[r2SCAN+rVV10//rev-vdW-DF2] adsorbed CH3CH(CH3)NCCH3 on θ-CuAl2(101) with mixed Al/Cu termination (remark: the same calculation in rev-vdW-DF2 missed its lab check): formation energy (against CH4(g), NH3(g) and H2(g)) = 3.97 eV
[HISS] an O vacancy near the interface of SiO2 on GaN(1-100), 5.4 Å into the amorphous SiO2 from interface 1, at a site bonded to 2 Si, Fermi level at the VBM of GaN, against O2 molecules (remark: one site in one model; not checked against measurements): formation energy (charge +2) = 2.79 eV, formation energy (charge +1) = 4.83 eV, formation energy (charge 0) = 5.37 eV
[r2SCAN+rVV10//rev-vdW-DF2] COOH(ads) on C2H5-precovered Ru(10-15) with a C2H5 areal density of 5.9 × 10^14 cm⁻², 1.35 nm² of surface per periodic cell (remark: the same calculation in rev-vdW-DF2 missed its lab check on clean surfaces; the layer rearranges into a higher form than its reference, and a lower one may exist; the layer has a lower arrangement that the search missed; the search may have missed a lower arrangement of the layer): formation energy (against H2O(g), CH4(g) and H2(g)) = 1.45 eV, change in adsorption energy from the clean surface (positive if weaker) = 0.59 eV
[r²SCAN] H interstitial defect in the vicinity of the monoclinic ZrO2(001)/a-SiO2 interface, in a-SiO2, 0.4 Å from interface 1, bonded to 1 O when q = +1 and to 2 Zr when q = -1, E_F − E_VBM(m-ZrO2) = 0, H2 molecular reference (remark: one site in one model; its depth differs with its charge; not checked against measurements): formation energy (charge -1) = 3.98 eV
[HSE] W on Si's site near the interface of pseudomorphic Si0.75Ge0.25 on Si(001), 2.0 Å into the Si from interface 1, at a site bonded to 4 Si, Fermi level at the VBM of Si0.75Ge0.25, against bcc W and Si (remark: one site in one model; a hybrid's energy for a metal is a doubtful reference; not checked against measurements): formation energy (charge 0) = 3.83 eV, formation energy (charge -1) = 4.63 eV
[HSE] N-on-O substitutional defect near the amorphous SiO2/amorphous InGaZnO4 heterointerface, 1.3 Å into the amorphous InGaZnO4 from interface 1, at a site bonded to 1 Ga + 2 In, Fermi level at the VBM of amorphous InGaZnO4, against N2 molecules and O2 molecules (remark: one site in one model; includes a wider rearrangement of the stack; not converged with the cell's size; not checked against measurements): formation energy (charge +3) = -0.48 eV, formation energy (charge +2) = 1.35 eV
[HSE06 (relaxed in HSE06)] interstitial H in amorphous In-Al oxide (In:Al = 2:1), mean over sites, Fermi level at the conduction band minimum, against ½H2 (remark: a learned potential made the glass; not checked against measurements; some of its traps are shallow in r2SCAN, and may ionise in a larger cell): formation energy (charge -1) = 0.38 eV
[r²SCAN] Si vacancy near the SiO2/Si0.75Ge0.25(110) interface (Si0.75Ge0.25 strained to Si), depth 0.8 Å in Si0.75Ge0.25 from interface 1, site bonded to 1 O and 3 Si, E_F at VBM of Si0.75Ge0.25, relative to Si (remark: one site in one model; includes a wider rearrangement of the stack; not checked against measurements): formation energy (charge +1) = 2.46 eV, formation energy (charge -1) = 2.47 eV, formation energy (charge -2) = 3.37 eV
[r²SCAN] H_i defect in amorphous In-Ga-Sn oxide, cation ratio In:Ga:Sn = 1:1:1, site average, E_F at the conduction-band edge, referenced to ½H2 (remark: a learned potential made the glass; not checked against measurements): formation energy (charge +1) = -1.19 eV, formation energy (charge -1, counting only the hydride at -1) = 1.56 eV
[rev-vdW-DF2] CH2OH adsorbed on the Ir(111) surface with 1.9 preadsorbed Cp ligands per nm², 1.61 nm² of surface per periodic cell (remark: this method missed its lab check on clean surfaces; the layer has a lower arrangement that the search missed): formation energy (against CH4(g), H2O(g) and H2(g)) = 0.91 eV
[RPBE//rev-vdW-DF2] SiBr2CH3 adsorbed on Si-terminated hexagonal MoSi2(10-11) (remark: the same calculation in rev-vdW-DF2 missed its lab check; some starts fell apart, so it may be short-lived): formation energy (against CH4(g), SiH4(g), HBr(g) and H2(g)) = -1.17 eV
[HSE] an O vacancy near the interface of Al2O3 on As-terminated GaAs(001), 4.7 Å into the amorphous Al2O3 from interface 1, the upper As-terminated (001) face of GaAs against Al2O3, at a site bonded to 2 Al, Fermi level at the VBM of GaAs, against O2 molecules (remark: one site in one model; not checked against measurements): formation energy (charge +1) = 6.27 eV, formation energy (charge 0) = 5.25 eV
[r²SCAN] Al-on-In substitutional defect near the amorphous Al2O3/amorphous In3GaZn2O8 heterointerface, 2.3 Å into the amorphous In3GaZn2O8 from interface 1, at a site bonded to 5 O, Fermi level at the VBM of amorphous In3GaZn2O8, against fcc Al and tetragonal In (remark: one site in one model; not checked against measurements): formation energy (charge +2) = -3.69 eV, formation energy (charge +1) = -3.69 eV, formation energy (charge 0) = -3.55 eV
[optB88-vdW//rev-vdW-DF2] SiOC(CF3)(CHC(CF3)(O)) adsorbed on Rh(100) (remark: the same calculation in rev-vdW-DF2 missed its lab check): formation energy (against H2O(g), CH4(g), SiH4(g), HF(g) and H2(g)) = 5.73 eV
[r²SCAN] O_i in a-In-Zn-O (In:Zn = 2:1), at a site where it rests at charge 0 as a peroxide ion, with O bonded to In at 2.16 Å, In at 2.36 Å, In at 2.43 Å, In at 2.57 Å, and O bonded to In at 2.20 Å, In at 2.31 Å, Fermi level at the conduction band minimum, against ½O2 (remark: a learned potential made the glass; not checked against measurements, and a related check on crystals missed; one site in one model): formation energy (charge -2) = -0.30 eV
[HISS] near-interface V_As in a pseudomorphic In0.5Al0.5As/In0.5Ga0.5As(001) heterostructure, 8.1 Å into the In0.5Al0.5As from interface 2, at a site bonded to 2 Al + 2 In, Fermi level at the VBM of In0.5Ga0.5As, against grey As (remark: one site in one model; includes a wider rearrangement of the stack; not checked against measurements): formation energy (charge -2) = 6.38 eV
[r²SCAN] P replacing In near the interface of Al2O3 on In-terminated InP(001), 0.9 Å into the InP from interface 1, the upper cation-terminated (001) face of InP against Al2O3, at a site bonded to 2 O + 2 P, Fermi level at the VBM of InP, against black P and tetragonal In (remark: one site in one model; not checked against measurements): formation energy (charge +2) = -0.83 eV
[r2SCAN+rVV10//rev-vdW-DF2] Sc(CH3C(O)CHC(CH2)O)(acac) adsorbed on Sc/Si-terminated ScSi(010) (axes c < a < b), acac: acetylacetonate (remark: the same calculation in rev-vdW-DF2 missed its lab check): formation energy (against Sc(s), CH4(g), H2O(g) and H2(g)) = 2.59 eV
[r²SCAN] missing O atom near the interface of amorphous La2O3 with amorphous SiO2, 4.9 Å into a-La2O3 from interface 1, 4 La neighbors (E_F = E_VBM of a-La2O3, μ set by O2 molecules) (remark: one site in one model; includes a wider rearrangement of the stack; not converged with the cell's size; not checked against measurements): formation energy (charge +1) = 2.25 eV, formation energy (charge 0) = 5.43 eV
[RPBE//rev-vdW-DF2] Ni(cyclo[CCHCHCHCH])(CH2CHCH2) adsorbed on Ni/Si-terminated NiSi(010) (axes b < a < c) (remark: the same calculation in rev-vdW-DF2 missed its lab check; an adsorbate's ring lies on the surface, and has nearly left its metal): formation energy (against Ni(s), CH4(g) and H2(g)) = 9.64 eV
[DD-PBE0] oxygen vacancy in amorphous In–Ga–Sn–O (In:Ga:Sn = 4:1:1), site average, E_F at the conduction-band edge, referenced to ½O2 (remark: a learned potential made the glass; not checked against measurements): formation energy (charge +2) = 2.91 eV
[r2SCAN+rVV10] V_O near the a-Al2O3/1L-MoS2 interface, 6.2 Å inside amorphous Al2O3 from interface 1, site coordinated by 3 Al, Fermi level at the valence band maximum of single-layer MoS2, relative to O2 molecules (remark: one site in one model; not checked against measurements): formation energy (charge +1) = 4.96 eV, formation energy (charge 0) = 7.20 eV
[r2SCAN+rVV10//rev-vdW-DF2] OOH on O/Mo(110) at an O precoverage of 10.7 atoms/nm², 1.12 nm² of surface per periodic cell (remark: the same calculation in rev-vdW-DF2 missed its lab check on clean surfaces; a bond is so stretched that an adsorbate may be little more than its pieces; a pose with a barely broken bond is lower; includes a transfer of charge that depends on the cell, and is probably overstated; an adsorbed state may be short-lived; the layer has a lower arrangement that the search missed): formation energy (against H2O(g) and H2(g)) = 2.00 eV
[HSE] interstitial H in amorphous In-Sn-Zn oxide (In:Sn:Zn = 3:1:2), mean over sites, Fermi level at the conduction band minimum, against ½H2 (remark: a learned potential made the glass; not checked against measurements): formation energy (charge +1) = -1.10 eV, formation energy (charge -1, counting only the hydride at -1) = 1.35 eV
[HSE] O_i near the HfO2/GaN(0001) interface, 3.5 Å into the amorphous HfO2 from interface 1, the Ga face, (0001), of GaN against HfO2, bonded to 3 Hf + 1 O at charge 0, bonded to 4 Hf at charge -2, Fermi level at the VBM of GaN, against O2 molecules (remark: one site in one model; includes a wider rearrangement of the stack; not converged with the cell's size; not checked against measurements): formation energy (charge 0) = 1.00 eV, formation energy (charge -2) = 2.36 eV
[optB88-vdW//rev-vdW-DF2] Al(C2H5)(CH3O) adsorbed on Al-terminated D023-ZrAl3(110) (remark: the same calculation in rev-vdW-DF2 missed its lab check): formation energy (against Al(s), CH4(g), H2O(g) and H2(g)) = -0.16 eV
[rev-vdW-DF2] H/CoAl(110) (Al/Co termination, O precoverage 4.4 nm⁻²), 0.91 nm² of surface per periodic cell (remark: this method missed its lab check on clean surfaces; the layer rearranges into a lower form than its reference): formation energy (against H2(g)) = -0.76 eV, change in adsorption energy from the clean surface (positive if weaker) = -0.03 eV
[HSE] interstitial O atom in the vicinity of the a-HfO2/a-In2O3 interface, 0.0 Å into the amorphous HfO2 from interface 1, bonded to 1 Hf + 2 O at charge +2, bonded to 2 Hf + 1 In at charge -2, Fermi level at the VBM of amorphous In2O3, against O2 molecules (remark: one site in one model; not checked against measurements): formation energy (charge +1) = -0.20 eV, formation energy (charge 0) = 0.80 eV, formation energy (charge -2) = 4.53 eV
[RPBE//rev-vdW-DF2] Al(CH3)2Cl2 adsorbed on Al/Cu-terminated η2-CuAl(001) (axes b < c < a) (remark: the same calculation in rev-vdW-DF2 missed its lab check; some starts fell apart, so it may be short-lived): formation energy (against Al(s), CH4(g), HCl(g) and H2(g)) = -1.90 eV
[r²SCAN] silicon vacancy near the interface of HfO2/SiO2 on the (110) surface of Si, 2.8 Å into the Si from interface 1, upper (110) face of Si against SiO2, site bonded to 4 Si, E_F at the Si VBM, vs. Si (remark: one site in one model; includes a wider rearrangement of the stack; not checked against measurements): formation energy (charge +1) = 2.81 eV
[RPBE//rev-vdW-DF2] AlH surface species on a NiAl(100) slab with aluminum termination (remark: the same calculation in rev-vdW-DF2 missed its lab check): formation energy (against Al(s) and H2(g)) = -0.76 eV
[HISS] a Ge vacancy near the interface of SiO2 on Ge(001), 4.9 Å into the Ge from interface 1, at a site bonded to 4 Ge, Fermi level at the VBM of Ge, against Ge (remark: one site in one model; a nearby site is lower; a lower state of another sort isn't counted; not checked against measurements): formation energy (charge -4) = 6.64 eV